Within r2SCAN+rVV10, Y4NiTeSe2 (P2/m) is found to have a reflectivity (450 nm) of 29 %, a reflectivity (550 nm) of 27 %, a reflectivity (633 nm) of 33 % and a reflectivity (650 nm) of 33 %.

CaPdGa3 (Cmcm, #63) was studied in r2SCAN, where its reflectivity (450 nm) equals 51 %, its reflectivity (550 nm) equals 61 %, its reflectivity (633 nm) equals 59 % and its reflectivity (650 nm) equals 58 %.

NiHf2S4 (Fd-3m, #227) was studied in r2SCAN, where its reflectivity (450 nm) equals 27 %, its reflectivity (550 nm) equals 28 %, its reflectivity (633 nm) equals 41 % and its reflectivity (650 nm) equals 44 %.

Within r2SCAN, Ni6ZnAl (P4/mmm, #123) is found to have a reflectivity (450 nm) of 62 %, a reflectivity (550 nm) of 66 %, a reflectivity (633 nm) of 67 % and a reflectivity (650 nm) of 68 %.

Within r2SCAN, Rh7Sn3B2 (Cmmm, #65) is found to have a reflectivity (450 nm) of 51 %, a reflectivity (550 nm) of 56 %, a reflectivity (633 nm) of 60 % and a reflectivity (650 nm) of 61 %.

Within r2SCAN, Mg3AgZn8 (P3m1, #156) is found to have a reflectivity (450 nm) of 78 %, a reflectivity (550 nm) of 76 %, a reflectivity (633 nm) of 76 % and a reflectivity (650 nm) of 75 %.

Within r2SCAN, Au (Im-3m) is found to have a reflectivity (450 nm) of 51 %, a reflectivity (550 nm) of 72 %, a reflectivity (633 nm) of 85 % and a reflectivity (650 nm) of 87 %.

BaGaN (Pmma, #51) was studied in r2SCAN+rVV10, where its reflectivity (450 nm) equals 23 %, its reflectivity (550 nm) equals 27 %, its reflectivity (633 nm) equals 25 % and its reflectivity (650 nm) equals 24 %.

Within r2SCAN+rVV10, Sr3Hg2Sb4 (C2/m, #12) is found to have a reflectivity (450 nm) of 46 %, a reflectivity (550 nm) of 46 %, a reflectivity (633 nm) of 45 % and a reflectivity (650 nm) of 44 %.

Within r2SCAN+rVV10, Rb3Ag4Br9 (R-3m) is found to have a reflectivity (450 nm) of 6 %, a reflectivity (550 nm) of 3 %, a reflectivity (633 nm) of 2 % and a reflectivity (650 nm) of 2 %.

MgTiNiRh (F-43m, #216) was studied in r2SCAN, where its reflectivity (450 nm) equals 51 %, its reflectivity (550 nm) equals 49 %, its reflectivity (633 nm) equals 48 % and its reflectivity (650 nm) equals 48 %.

Within r2SCAN, Ti3Mn3GeSi2 (P-62m) is found to have a reflectivity (450 nm) of 48 %, a reflectivity (550 nm) of 49 %, a reflectivity (633 nm) of 59 % and a reflectivity (650 nm) of 59 %.

Within r2SCAN, Ta4MnFe3 (P4/mmm) is found to have a reflectivity (450 nm) of 55 %, a reflectivity (550 nm) of 55 %, a reflectivity (633 nm) of 55 % and a reflectivity (650 nm) of 54 %.

Within r2SCAN, LaSc2Ge4 (Immm, #71) is found to have a reflectivity (450 nm) of 46 %, a reflectivity (550 nm) of 42 %, a reflectivity (633 nm) of 48 % and a reflectivity (650 nm) of 48 %.

Within r2SCAN, Pd6Ag2Sn (C2/m) is found to have a reflectivity (450 nm) of 54 %, a reflectivity (550 nm) of 61 %, a reflectivity (633 nm) of 63 % and a reflectivity (650 nm) of 63 %.

ZrTi2Ta (P4/mmm, #123) was studied in r2SCAN, where its reflectivity (450 nm) equals 46 %, its reflectivity (550 nm) equals 46 %, its reflectivity (633 nm) equals 51 % and its reflectivity (650 nm) equals 53 %.